Simulation summary

When a Ga atom (bonded to 4 O; 3.18 Å from the defect) at interstitial H (charge -1; as a hydroxyl; nearest metals Zn at 2.1 Å, Ga at 2.3 Å, Ga at 2.5 Å, In at 2.9 Å and In at 3.2 Å) in a-InGaZnO4 (cooling rate 270 K/ps) is calculated with r²SCAN (remark: not checked against measurements; a learned potential made the glass; metals trap two of the electrons, and in HSE06 such forms are almost never as stable as charge +1; includes a lasting rearrangement of the glass; without the cell's charged background, about 0.2 eV higher per unit of positive charge; with the core hole its sign may differ), the initial-state Ga 1s binding-energy shift (relative to its element's mean in the defect-free film) is 0.37 eV and the initial-state Ga 1s binding-energy shift (relative to the same atom without the defect) is -0.17 eV.